{"formula": "Ti3Ir2Pt", "sg": "P4/mmm", "case": "-1.2% biaxial strain in the (001) plane", "xc": "PET-OMAD-S (machine-learned potential)", "lowest optical phonon at the zone centre (negative if imaginary) [cm⁻¹]": 62.19}
{"formula": "rock salt YN", "sg": "Fm-3m", "case": "+0.5% biaxial strain in the (001) plane", "xc": "PET-OMAD-S (machine-learned potential)", "lowest optical phonon at the zone centre (negative if imaginary) [cm⁻¹]": 217.7}
{"formula": "ferroelectric LiNbO3", "case": "-1% biaxial strain in the (0001) plane", "xc": "PBEsol", "lowest optical phonon at the zone centre (negative if imaginary) [cm⁻¹]": 152.6, "mean electronic relative permittivity": 5.461, "long-wavelength refractive index (mean over directions)": 2.337, "birefringence (extraordinary less ordinary index)": -0.025, "experiment": "unstrained LiNbO3 (R3c): electronic permittivity = 4.5 (single crystal, at 1060 nm, square of refractive index at 1.06 um), refractive index = 2.2 (at 1060 nm, 298 K), size of the birefringence = 0.09 (single crystal, at 589 nm)"}
{"formula": "Cu2SiSe3", "sg": "Imm2", "xc": "PET-OMAD-S (machine-learned potential)", "remark": "without LO-TO splitting", "highest zone-center phonon frequency [cm-1]": 416}
{"formula": "CsInI2", "sg": "C2/c", "xc": "LDA", "remark": "doubtful: it relaxed to a cell whose proportions differ from the given one's by over 8%", "theoretical band gap [eV]": 1.85}
{"formula": "Al3BP3As", "sg": "Pmm2", "xc": "PBEsol", "shear modulus (Hill average) [GPa]": 53.68, "Young's modulus (Hill average) [GPa]": 135.0, "Poisson's ratio (Hill average)": 0.258, "Vickers hardness (empirical estimate) [GPa]": 8.106, "longitudinal speed of sound in a polycrystal [km/s]": 7.511}
{"formula": "LaYSc2Sb2", "sg": "Imma", "xc": "rev-vdW-DF2", "remark": "doubtful: it includes the strain energy of another functional's geometry", "energy of mixing from YScSb and LaScSb in the P4/nmm structure [meV/atom]": 17.42}
{"formula": "Cs4I3F", "sg": "Pm-3m", "xc": "PET-OMAD-S (machine-learned potential)", "elastic Debye temperature [K]": 104.6}